First-principles data

BaGaSbS4 in P21/m by r²SCAN+rVV10 → single-crystal elastic constant C11 21.4 GPa, single-crystal elastic constant C12 7.9 GPa, single-crystal elastic constant C13 24.0 GPa, single-crystal elastic constant C22 80.0 GPa, single-crystal elastic constant C23 11.2 GPa, single-crystal elastic constant C33 51.0 GPa
Hf2Cr3Mn in C2/m by r2SCAN → single-crystal elastic constant C11 192 GPa, single-crystal elastic constant C12 41.1 GPa, single-crystal elastic constant C13 65.6 GPa, single-crystal elastic constant C22 203 GPa, single-crystal elastic constant C23 39.1 GPa, single-crystal elastic constant C33 213 GPa
Cs3NpO4(OH)2·3H2O in C2/c by r2SCAN → single-crystal elastic constant C11 45.3 GPa, single-crystal elastic constant C12 18.9 GPa, single-crystal elastic constant C13 15.5 GPa, single-crystal elastic constant C22 40.3 GPa, single-crystal elastic constant C23 17.0 GPa, single-crystal elastic constant C33 47.5 GPa
SrYAuTe3 in P21/m by r²SCAN+rVV10 → single-crystal elastic constant C46 0.1 GPa
Sr2SiSe4 in Ama2 by r²SCAN+rVV10 → single-crystal elastic constant C11 56.6 GPa, single-crystal elastic constant C12 18.6 GPa, single-crystal elastic constant C13 31.9 GPa, single-crystal elastic constant C22 52.1 GPa, single-crystal elastic constant C23 19.3 GPa, single-crystal elastic constant C33 73.1 GPa
PdPt5Ag2 in I4/mmm by r2SCAN → single-crystal elastic constant C11 254 GPa, single-crystal elastic constant C12 196 GPa, single-crystal elastic constant C13 164 GPa, single-crystal elastic constant C33 248 GPa, single-crystal elastic constant C44 60.6 GPa, single-crystal elastic constant C66 106 GPa
GeTeSe in Immm by r²SCAN+rVV10 → single-crystal elastic constant C44 14.8 GPa, single-crystal elastic constant C55 0.7 GPa, single-crystal elastic constant C66 -0.4 GPa
Mg5Ga4Al4 in I4/m by r2SCAN → single-crystal elastic constant C16 -7.2 GPa